First-principles data

Ca15PbBi32O64 (C2/m)
functional: HSE
theoretical SOC-corrected band gap: 2.31 eV